Calculated properties

Task: estimate the r2SCAN result for Zr2BS (P63/mmc) (spin-orbit: if heavy).
Answer: phonon-limited resistivity at 300 K along the most conductive direction (r2SCAN, with any spin-orbit correction) 19.62 μΩ·cm, ratio of worst-direction to best-direction resistivity in r2SCAN, after any SOC correction 7.99, phonon contribution to the electrical resistivity at 77 K (Ziman formula) 2.78 μΩ·cm, phonon-limited TCR at 300 K (r2SCAN, including any SOC correction) 0.423 % per K, electron Drude lifetime τD at T = 300 K from r2SCAN, with spin–orbit correction if any 10.7 fs and Drude plasma frequency from r2SCAN, SOC-corrected where applicable 4.07 eV